gas-phase ion-pair formation e⁻ + Hf(NMe2)2(NEtMe) → Hf(NMe2)(NEtMe)⁺ (rearranged) + NMe2⁻ + e⁻; ωB97M-V//ωB97X-D3(BJ) (remark: not checked against measurements); thermochemical threshold E_th(0 K) 8.83 eV
dissociative electron attachment to gas-phase LaH yielding H⁻ and La; PBE0-D3(BJ)//ωB97X-D3(BJ) (remark: not checked against measurements; includes a large, rough spin-orbit shift; an atom's spin-orbit lowering may be too small); thermochemical threshold E_th(0 K) 2.02 eV
gas-phase dissociative ionization e⁻ + AuMe(CNMe) → AuMe⁺ + CNMe + 2 e⁻, CNMe: methyl isocyanide; B2GP-PLYP-D3(BJ)//ωB97X-D3(BJ) (remark: not checked against measurements); thermochemical threshold E_th(0 K) 11.36 eV
gas-phase ion-pair formation e⁻ + TiCpCl3 → TiCpCl2⁺ + Cl⁻ + e⁻; B2GP-PLYP-D3(BJ)//ωB97X-D3(BJ) (remark: not checked against measurements); thermochemical threshold E_th(0 K) 7.82 eV